Al_6 cluster on the clean TaC(100) surface, putative global minimum, unreacted with the surface / r²SCAN+rVV10 (remark: this method missed its lab check; a larger cell may hold a lower, longer shape) / energy to detach one atom as an isolated adatom: 0.47 eV
Pt_6 cluster on the clean NiAl(110) surface, putative global minimum, unreacted with the surface / RPBE (remark: the same calculation in r2SCAN+rVV10 missed its lab check; a larger cell may hold a lower, longer shape; rests on an intact structure that is metastable against reacting with the surface) / energy to detach one atom as an isolated adatom: 0.21 eV
a 5-atom Ir cluster on fluorinated α-Al2O3(0001), with 15.3 bridging F per nm², lowest form found, unreacted with the surface / PBEsol (remark: the same calculation in r2SCAN+rVV10 missed its lab check; the program warned about an electronic state) / energy to detach one atom as an isolated adatom: 5.51 eV
supported Mn5 cluster on the bare (10-10) facet of ZnO in the wurtzite (B4) structure, putative global minimum, unreacted with the surface / PBEsol (remark: the same calculation in r2SCAN+rVV10 missed its lab check; the intact adatom is only metastable; rests on an intact structure that is metastable against reacting with the surface; the flat form isn't level) / energy to detach one atom as an isolated adatom: 0.53 eV
Sb_5 adsorbed on the (2×1) O/W(110) surface with 0.50 ML O in triply coordinated sites, putative global minimum, unreacted with the surface / RPBE (remark: the same calculation in r2SCAN+rVV10 missed its lab check; a larger cell may hold a lower, longer shape; the flat form isn't level) / energy to detach one atom as an isolated adatom: -0.20 eV
Fe_5 cluster on the clean MgO(100) surface, putative global minimum, unreacted with the surface / r²SCAN+rVV10 (remark: this method missed its lab check; a larger cell may hold a lower, longer shape) / energy to detach one atom as an isolated adatom: 2.13 eV
Mn_5 cluster on the clean GaAs(110) surface, putative global minimum, unreacted with the surface / rev-vdW-DF2 (remark: the same calculation in r2SCAN+rVV10 missed its lab check; an atom lies within the surface; may include a change of the surface itself; includes a change of depth between the clusters; a larger cell may hold a lower, longer shape; rests on an intact structure that is metastable against reacting with the surface; the flat form isn't level) / energy to detach one atom as an isolated adatom: -0.27 eV
Cu_5 cluster on the buckled-dimer p(2×2) reconstruction of clean Si0.5Ge0.5(100), putative global minimum, unreacted with the surface / r²SCAN+rVV10 (remark: this method missed its lab check; an atom lies within the surface; includes a change of depth between the clusters; rests on an intact structure that is metastable against reacting with the surface) / energy to detach one atom as an isolated adatom: 0.50 eV / energy to split into adsorbed clusters of 3 and 2 atoms: 0.54 eV
Mn_5 cluster on the clean RuAl(110) surface, putative global minimum, unreacted with the surface / r²SCAN+rVV10 (remark: this method missed its lab check; a larger cell may hold a lower, longer shape; the program warned about an electronic state; the slab's magnetism may be an artefact) / energy to detach one atom as an isolated adatom: 0.36 eV
6-atom Ir cluster on CH3-covered Si(111) with full coverage of one CH3 on each top-layer Si atom, putative global minimum, unreacted with the surface / r²SCAN+rVV10 (remark: this method missed its lab check; may include a change of the surface itself; an atom lies within the surface; a much lower form counts as reacted only by a slightly stretched bond; includes the cost of raising sunken adatoms to the surface; a larger cell may hold a lower, longer shape; rests on an intact structure that is metastable against reacting with the surface) / energy to detach one atom as an isolated adatom: -0.07 eV
Mg5 cluster adsorbed on monolayer MoSe2, putative global minimum, unreacted with the surface / r²SCAN+rVV10 (remark: this method missed its lab check; a larger cell may hold a lower, longer shape) / energy to detach one atom as an isolated adatom: 0.73 eV
Mg_5 cluster on the clean InP(110) surface, putative global minimum, unreacted with the surface / r²SCAN+rVV10 (remark: this method missed its lab check; the intact adatom is only metastable; a larger cell may hold a lower, longer shape; rests on an intact structure that is metastable against reacting with the surface; the flat form isn't level) / energy to detach one atom as an isolated adatom: 0.57 eV
supported Co5 cluster on SiO2(101) in the α-cristobalite phase (NH2 density 4.9 nm⁻²), putative global minimum, unreacted with the surface / PBEsol (remark: the same calculation in r2SCAN+rVV10 missed its lab check; may include a change of the surface itself; rests on an intact structure that is metastable against reacting with the surface; the surface is metastable, as it has a lower form) / energy to detach one atom as an isolated adatom: 1.50 eV / energy to split into adsorbed clusters of 3 and 2 atoms: 2.82 eV